- reaction AlCpI2* → AlCpI* + I* on Al-terminated D023-ZrAl3(110): optB88-vdW//rev-vdW-DF2 (remark: the same calculation in rev-vdW-DF2 missed its lab check) forward activation barrier from the adsorbed reactant 0.07 eV, transition-state energy referenced to the vapour-phase reactant -2.40 eV